Formula  Symmetry  Method  Remark  Net moment [μB/atom]
WMnCo2  P21/m  DFT-r2SCAN  -  0.00
Ca2Mg4NiS7  R-3m  DFT-r2SCAN  -  0.00
TiNiGe  R3m  DFT-r2SCAN  -  0.00
CsCr2F6  Imma  DFT-r2SCAN  -  0.78
Cs13Fe17O32  I-4  r2SCAN+U  -  1.34
NiSc2O4  R-3m  r2SCAN+U  the magnetic order is undecided  0.29
GeTc2O6  Pbcn  DFT-HSE06  -  0.00
PaTe2  P-3m1  r2SCAN+rVV10  the magnetic order is undecided  0.00
V2MoO7  P21/c  r2SCAN+U+rVV10  -  0.00
MgNi4S5  Amm2  r2SCAN+rVV10  the magnetic order is undecided  0.00
MgBeS2  Pnma  r2SCAN+rVV10  -  0.00
MgCdZnO3  Pna21  DFT-r2SCAN  -  0.00
Fe2GeO5  Ima2  DFT-HSE06  -  0.00
Ca3Lu2CrFe4C10  Amm2  DFT-r2SCAN  -  0.47
TlLaTe2  Fm-3m  r2SCAN+rVV10  -  0.00
Ba6SrBr14  R-3  DFT-r2SCAN  -  0.00
SrLaAl  Pnma  DFT-r2SCAN  -  0.00
Na2TeI6  P312  r2SCAN+rVV10  -  0.00
NiSn2Te3  P-3m1  r2SCAN+rVV10  -  0.00
Re  R-3c  DFT-r2SCAN  -  0.00
BaAlSn3  Cm  DFT-r2SCAN  -  0.00
scandium oxybromide (ScOBr)  P213  r2SCAN+D4  -  0.00
LaZrO2  P3  DFT-r2SCAN  the magnetic order is undecided  0.03
beta-KBiSe2  -  r2SCAN+rVV10  -  0.00
Ca3Y2P4  C2/c  DFT-r2SCAN  -  0.00
BaGd2PdO5  P4/mbm  DFT-r2SCAN  -  0.00
Ca2CdO3  I4/mmm  r2SCAN+rVV10  -  0.00
LuAg3Br6  P-31c  r2SCAN+rVV10  -  0.00
BaMg4O5  I-4  DFT-r2SCAN  -  0.00
AlB4O7(OH)  Pmmn  DFT-r2SCAN  -  0.00
AuWSe3  P2  r2SCAN+rVV10  -  0.00
Y2Ge3N4  P-4m2  DFT-r2SCAN  -  0.00